Computed values

unmodified ZrN (100) surface, ordered monolayer of the thiol C4H10S (R-SH → RS* + ½ H2, R = butyl), grafting density 4.77 molecules/nm², 1 per simulation cell by BEEF-vdW on rev-vdW-DF2 geometries (remark: not checked against measurements) → reaction energy per molecule relative to the uncoated surface and gas-phase molecules (negative = favorable) -1.86 eV, Φ<sub>bare</sub> 2.72 eV
pristine (-111) facet of m-ZrO<sub>2</sub>, intact adsorbed CoCp(CO)2, surface concentration Γ = 0.75 nm⁻² by r²SCAN on r²SCAN+rVV10 geometries → change in vacuum level on adsorption (after minus before) -0.18 eV
ScAl (space group Pm-3m), free-standing 0.24 nm thick (110) film, 1 atomic layer, 300 K, current along [1-10] by RPBE on rescaled r²SCAN geometries (remark: not checked against measurements; the relaxation wasn't fully converged) → width-normalized ballistic conductance at ΔE<sub>F</sub> = -0.2 eV 2.88 G₀/nm, width-normalized ballistic conductance at ΔE<sub>F</sub> = -0.1 eV 2.33 G₀/nm, width-normalized ballistic conductance at ΔE<sub>F</sub> = +0.1 eV 1.56 G₀/nm, width-normalized ballistic conductance at ΔE<sub>F</sub> = +0.2 eV 1.64 G₀/nm
amorphous In-Zn oxide (In:Zn = 2:1), O atom (bonded to 3 In at 2.06 to 2.13 Å), defect-free, quenched sample 8 by HSE06 on r²SCAN geometries (remark: such values missed their lab check; a learned potential made the glass) → ¹⁷O QCC (C_Q) 4.10 MHz
reaction Rh(EtCp)(cod)* → Rh(cyclo[CCH2CH2CHCHCH2CH2CH])(EtCp)* + H* on Rh(211) precovered with 7.3 CO per nm², 1.78 nm² cell, cod: 1,5-cyclooctadiene by rev-vdW-DF2 → C-H bond length in the transition state (breaking bond) 1.54 Å, magnitude of the TS imaginary frequency with the slab atoms held fixed 810 cm⁻¹, Bader charge on the adsorbate in the transition state (net) 0.56 e, zero-point energy contribution to the forward activation barrier -0.24 eV
otherwise bare InAs(110), reaction Ga(CH3)2* → GaCH3* + CH3(g) (desorption of a radical) at a surface As atom, surface cell area 1.57 nm² by r²SCAN+rVV10 (remark: not checked against measurements; includes a rearrangement of the surface) → ΔE<sub>des</sub> 2.84 eV
interstitial H near the HfSiO<sub>4</sub>/Si(001) interface, 0.2 Å into the amorphous HfSiO4 from interface 1, the upper (001) face of Si against HfSiO4, bonded to 1 Hf + 1 Si at charge +1, bonded to 1 Si at charge -1 by HISS (remark: one site in one model; one charge is only metastable; includes a wider rearrangement of the stack; its rebonding leaves an atom further out short of a bond; not converged with the cell's size; the same calculation in HSE06 missed its lab check) → thermodynamic charge-state transition energy (+1/0) from the top of the silicon valence band 2.38 eV
aqueous [MoO(C4H4O6)(OH)(H2O)2], distorted octahedral, doublet, ligand bound by 1 alcohol O and 1 carboxyl O, protonated at alcohol O and carboxyl O; ligand, in any protonation state: L-tartrate by B3LYP-D4/C-PCM with no outer waters → r(Mo–O), ligand alcohol 1.976 Å, Mo–O_carboxyl bond distance 2.024 Å, Mo–O<sub>oxo</sub> distance 1.685 Å, d(Mo–OH) 1.952 Å, d<sub>min</sub>(Mo–OH2) 2.193 Å, maximum Mo–O(water) bond length 2.318 Å
gas-phase reaction WO<sub>2</sub>Cl<sub>2</sub> + H<sub>2</sub>O<sub>2</sub> → WO<sub>2</sub>(OOH)Cl + HCl by ωB97X-D3(BJ) → entropy change from separated reactants to the transition state on the singlet potential energy surface at 298 K and 1 bar -172.7 J/(mol K), ZPVE term in the enthalpy barrier for the singlet channel with respect to infinitely separated reactants -6.5 kJ mol⁻¹
(0001)-oriented α-Al<sub>2</sub>O<sub>3</sub> with a hydroxylated surface (15.3 bridging OH sites/nm²), band of the symmetric Si-Cl stretch of Cl bonded to Si (mixed with the motion of the slab's own bonds; one mode per cell) at the reacting site after the step O-H* + SiCl4 → O-SiCl3* + HCl, 1.4 nm² supercell by PBEsol (remark: such values missed their lab check in r2SCAN+rVV10; the product may have lower forms; less sure, as it couples to atoms that were held) → wave number (harmonic) 428 cm⁻¹
rutile SnO2 (space group P42/mnm), Co on Sn's site, charge -1, spin 2, about D2h symmetry, nucleus: O with 2 Sn at 2.03 to 2.04 Å and 1 Co at 2.04 Å, 2.04 Å from the atom with the most spin, mean of 4 alike by HSE06 → ¹⁷O principal hyperfine coupling constant (smallest in magnitude) -10.3 MHz, oxygen-17 hyperfine interaction tensor eigenvalue with the middle absolute value -14.5 MHz, ¹⁷O HFC principal value A<sub>ii</sub> (greatest in magnitude) -21.9 MHz, A<sub>iso</sub>^core(¹⁷O) 3.64 MHz
reaction IrCp(CO)2* + O* → Ir(cyclo[CCHCHCHCH])(CO)2* + OH* on Ir(100) by optB88-vdW//rev-vdW-DF2 (remark: the same calculation in rev-vdW-DF2 missed its lab check; an adsorbate's ring lies on the surface, and has nearly left its metal) → ΔE‡ from the separately adsorbed reactants 1.53 eV
an extra Ir atom in hydrogenated amorphous silicon, with 10% H, charge 0, mean over cells' lowest sites by HSE06 on r²SCAN geometries (remark: not checked against measurements; a learned potential made the glass; an electronic state is unsure; the glass settled further in some cells) → insertion energy relative to an isolated Ir atom -7.69 eV
ligand-exchange pathway from AlF<sub>3</sub> + GeH<sub>4</sub> to AlHF<sub>2</sub> + GeH<sub>3</sub>F in the gas phase by collision-limit rate theory on CCSD(T)//ωB97X-D3(BJ) (remark: not checked against measurements; no saddle was found, and the real rate may be far lower) → upper-bound log₁₀[k<sub>∞</sub>(100 °C)/(cm³ molec⁻¹ s⁻¹)] -25.0, upper-bound log₁₀[k<sub>∞</sub>(200 °C)/(cm³ molec⁻¹ s⁻¹)] -21.4, upper-bound log₁₀[k<sub>∞</sub>(300 °C)/(cm³ molec⁻¹ s⁻¹)] -19.1, upper-bound log₁₀[k<sub>∞</sub>(400 °C)/(cm³ molec⁻¹ s⁻¹)] -17.4
bilayer of SnSSe (Se-Sn-S from the bottom) on SnS<sub>2</sub> in AbC AcB stacking, stacking written from the bottom layer up, anion sites capitalized, lattice mismatch fully accommodated by strain by LDA (remark: not checked against measurements) → distance from the top atomic plane of the lower layer to the bottom atomic plane of the upper layer 2.773 Å, potential step ΔV (upper minus lower vacuum) -157.5 mV, interlayer shear frequency ω<sub>S</sub> in the rigid-layer model 23.3 cm⁻¹, layer-breathing mode (LBM) frequency for rigid layers 32.7 cm⁻¹
amorphous InGaZnO4 with 6.9 OH per nm², band of the Mo-O stretch of O bonded to Ga and Mo (mixed with the Ga-O stretch of O bonded to Ga and Mo; bend of OH bonded to two Zn; one mode per cell) at the reacting site before the step O-H* + O-MoO2Cl* → (O)2MoO2* + HCl (earlier: MoO2Cl2 binds at O-H and loses Cl as HCl), 1.2 nm² cell by PBEsol (remark: one small patch, and a learned potential made the glass) → average length of the bonds undergoing the stretching vibration 1.826 Å
bilayer of boron phosphide on MoSSe (Se-Mo-S from the bottom) in AbA Ba stacking, stacking written from the bottom layer up, anion sites capitalized, lattice mismatch fully accommodated by strain by HSE06-D3(BJ) on r²SCAN+rVV10 geometries (remark: not checked against measurements) → potential step ΔV (upper minus lower vacuum) -694.2 mV
GaAs (gallium arsenide), Ga<sub>As</sub>–V<sub>As</sub> pair, charge 0, spin 1/2, about C1 symmetry, nucleus: Ga with 3 As at 2.50 to 2.63 Å and 1 Ga at 2.80 Å, 5.2 Å from the atom with the most spin by HSE06 (remark: the isotropic part lacks core polarization) → ⁶⁹Ga isotropic hyperfine coupling -62.4 MHz, axial hyperfine coupling constant b of ⁶⁹Ga (with A∥ = a + 2b) -1.22 MHz
freestanding Hf<sub>0.5</sub>Zr<sub>0.5</sub>O<sub>2</sub> membrane with (-111) faces and 6 cation layers, derived from the monoclinic P21/c polymorph, alternating Hf/Zr cation planes, unpassivated, 2 Sm_Hf + 1 V_O per 44 Å² surface cell, dopants in the subsurface (second) cation layer by r²SCAN+rVV10 (remark: not checked against measurements; includes a move of the O vacancy to the surface; the k-mesh can miss a band edge; 4f levels left out) → ionization energy (IE) on the side nearer the dopant atoms 6.56 eV, ionisation energy of the far face 6.81 eV, electron affinity of the surface near the dopants 2.50 eV, depth of the conduction band minimum below the vacuum level of the far face 2.76 eV, computed electronic band gap (counting any surface states) 4.06 eV
amorphous In-Ga mixed oxide with a molar In-to-Ga ratio of 1:5, In atom (bonded to 6 O; 3.68 Å from the defect) at an O vacancy holding one H (charge +1; as H on metal; the missing O was bonded to 3 Ga; nearest metals Ga at 2.0 Å, Ga at 2.1 Å, Ga at 2.2 Å, In at 3.5 Å and In at 3.7 Å) by LAK on r²SCAN geometries (remark: such values missed their lab check, which had only other elements; a learned potential made the glass) → quadrupole coupling constant C_Q of ¹¹⁵In -217 MHz
formation of surface-bound Al(CH<sub>3</sub>) and acac fragments from Al(acac)(CH<sub>3</sub>) adsorbed on the Al/Ru-terminated (110) facet of RuAl, acac: acetylacetonate by optB88-vdW//rev-vdW-DF2 (remark: the same calculation in rev-vdW-DF2 missed its lab check; DFT didn't follow the whole path) → E<sub>a</sub> from the adsorbed reactant 0.69 eV
amorphous In-Zn mixed oxide with a molar In-to-Zn ratio of 1:3, metal atom (of those within 4 Å) whose 1s level changes most at an O vacancy (charge +2) by HSE06 ΔSCF on r²SCAN geometries (remark: not checked against measurements; a learned potential made the glass; without the cell's charged background, about 0.2 eV higher per unit of positive charge; some sites include a lasting rearrangement of the glass) → mean Zn 2p core-level binding-energy shift over 31 Zn sites (relative to the Zn mean in the defect-free film) 0.55 eV, minimum Zn 2p core-level binding-energy shift over 31 Zn sites (relative to the Zn mean in the defect-free film) 0.03 eV, E<sub>b</sub>(Zn 2p, highest of 31 Zn sites) − E<sub>b</sub>(Zn 2p, defect-free film mean) 1.02 eV, Zn 2p XPS binding-energy shift from the element's average in the defect-free film (mean over the 18 sites 3-fold coordinated by O) 0.72 eV, Zn 2p XPS binding-energy shift from the element's average in the defect-free film (mean over the 13 sites 4-fold coordinated by O) 0.32 eV
formation of [Cu(H<sub>2</sub>PO<sub>4</sub>)<sub>3</sub>(H<sub>2</sub>O)<sub>2</sub>]⁻ from [Cu(H<sub>2</sub>PO<sub>4</sub>)<sub>2</sub>(H<sub>2</sub>O)<sub>3</sub>] and H<sub>2</sub>PO<sub>4</sub>⁻ in aqueous solution with release of H<sub>2</sub>O, ligand, in any protonation state: phosphate by ωB97M-V/SMD//B3LYP-D4 with 12 explicit outer waters (remark: this method missed its lab check; the method's mean absolute error on like measurements is 2.5 log units; a species may have a lower form) → log10 of the stability constant at 25 °C 2.0, standard molar Gibbs energy of reaction at 25 °C -11.6 kJ mol⁻¹
h-boron nitride, O<sub>N</sub>–O<sub>N</sub> pair, 0 charge state, lattice parameters fixed at experimental values by r2SCAN → net Bader charge of one boron atom located 3.5 Å from the centre of the defect 2.23 e, net Bader charge of one boron atom located 3.7 Å from the centre of the defect 2.22 e, net Bader charge of one nitrogen atom located 3.7 Å from the centre of the defect -2.21 e, net Bader charge of one boron atom located 4.2 Å from the centre of the defect 2.22 e